{"compound": "amorphous SiO2 with 1.4 free OH groups per square nanometre", "system": "ligand transfer O* + SO2Cl2 → O-SO2Cl* + Cl*, which hands Cl to a top Si atom (originally bonded to 4 O), surface area of 1.45 nm² per cell", "method": "transition-state theory on RPBE//r2SCAN+rVV10", "remark": "not checked against measurements; one patch of a glass that a learned potential made; the site is in a strained three-membered ring; the surface is metastable, as it has a lower form", "log10 r (r in s⁻¹ per free site) from the gas phase at 1 Torr, 150 °C": -31.1, "log10 r (r in s⁻¹ per free site) from the gas phase at 1 Torr, 250 °C": -25.1, "log10 r (r in s⁻¹ per free site) from the gas phase at 1 Torr, 350 °C": -21.0}
{"compound": "short-circuited Pt(111)/wurtzite Al0.67Sc0.33N(0001)/Pt(111) capacitor", "system": "single-domain film of 6 cation layers, minority cations ordered in zigzag chains, sharp interfaces, fcc Pt electrodes strained to the film lattice", "method": "r2SCAN+rVV10", "remark": "not checked against measurements; the film is so thin that its interfaces distort its middle", "out-of-plane electric field E_z inside the film (negative if antiparallel to P) [MV/cm]": 1.7}
{"compound": "gas-phase reaction MoH2Cp2 + SiH3OH → MoH(OSiH3)Cp2 + H2", "system": "second reactant: a molecular model of a lone silanol, in its smallest model; surface modeled: silica", "method": "ωB97X-D3(BJ)", "r(Mo–H) of the reacting bond in the first reactant [angstrom]": 1.67, "BO_Mayer(Mo–H) of the reacting bond in reactant 1": 0.84, "Mo Hirshfeld charge (first reactant) [e]": 0.35, "H–O bond length (reacting bond, second reactant) [angstrom]": 0.96, "H–O Mayer bond order in the second reactant (reacting bond)": 0.94}
{"compound": "R-type BN homobilayer with Ab Bc stacking", "system": "P = 1 GPa along the layer normal, ABC notation starting at the bottom, uppercase for anion sites", "method": "HSE06 on r2SCAN+rVV10 geometries", "remark": "not checked against measurements; the conduction edge is a shallow state that may depend on the vacuum's width", "computed bandgap [eV]": 5.76}
{"compound": "SiH2I2 on an initially clean (100) surface of TiN", "system": "0.86 intact molecules per nm²", "method": "rev-vdW-DF2", "remark": "partly dissociated, with a bond stretched by over 18%", "shortest I_ads–Ti_surf bond distance [angstrom]": 2.85}
{"compound": "SiH4 adsorbed at the bare (-111) face of monoclinic ZrO2", "system": "0.75 intact molecules per nm²", "method": "RPA@PBEsol//r2SCAN+rVV10", "remark": "not checked against measurements; at best metastable, as a reacted form is lower in r2SCAN+rVV10", "adsorption energy, defined as E(adsorbate/surface) − E(surface) − E(free adsorbate) [eV]": -0.44}
{"compound": "gas-phase reaction InMe2(NHEt) → InHMe2 + HN=CHMe", "method": "ωB97M-V//PBE0-D3(BJ)", "remark": "not checked against measurements", "single-step barrier height in enthalpy at 298 K [kJ/mol]": 128.3, "ΔG‡ (298 K, 1 bar), one step [kJ/mol]": 133, "ΔG‡ (500 K, 1 bar), one step [kJ/mol]": 135, "ΔG‡ (700 K, 1 bar), one step [kJ/mol]": 137}
{"compound": "gaseous GaH3(OH2)⁺", "system": "doublet, cation of: aquatrihydridogallium", "method": "ωB97X-D3(BJ)", "largest hydrogen–gallium–oxygen bond angle [deg]": 105}
{"compound": "cubic CoSi2", "space_group": "Fm-3m, No. 225", "system": "fluorite-type structure, in uniaxial strain normal to (110), lateral lattice held", "method": "DFT (r2SCAN)", "true stress at 1.2% tensile strain [GPa]": 3.73, "true stress at 3% tensile strain [GPa]": 9.08, "true stress at 6% tensile strain [GPa]": 17.1, "true stress at 9% tensile strain [GPa]": 23.5, "true stress at 12% tensile strain [GPa]": 28.0}
{"compound": "cerium-doped tetragonal-phase HfO2 (P42/nmc), doping level 6.25% of cation sites", "system": "no applied stress, one SQS realization with cell contents Hf30Ce2O64", "method": "DFT (LDA)", "remark": "the same calculation in r2SCAN+rVV10 missed its lab check; functionals disagree widely", "average low-frequency dielectric constant at constant strain": 50.7, "minimum principal value of the static relative permittivity tensor at fixed strain": 20.0, "intermediate principal clamped static permittivity ε^S": 62.3, "largest principal low-frequency dielectric constant, clamped (fixed strain)": 69.9}
{"compound": "amorphous HfO2 with 6.7 OH per nm²", "system": "C atom (bonded to H, 2 C and Mg; one of 6 alike) of intact adsorbed MgCp2, coverage 0.84 per nm²", "method": "r2SCAN on r2SCAN+rVV10 geometries", "remark": "one small patch, and a learned potential made the glass; partly dissociated, with a bond stretched by over 18%", "Bader charge on C in the ground state [e]": -0.18, "final-state Bader charge of C, including the core-hole charge [e]": -1.30, "adsorbate Bader electron gain in the core-hole state (overstates charge transfer)": 0.08, "range of initial-state C 1s core-level shifts among like atoms (max − min) [eV]": 0.28}
{"compound": "polar orthorhombic (Pca21) ZrO2 with Ti on 3.12% of the cation sites", "system": "no applied stress, one SQS realization with cell contents Zr31TiO64", "method": "hybrid DFT (HSE06)", "remark": "not checked against measurements", "average high-frequency dielectric constant ε_∞": 4.72}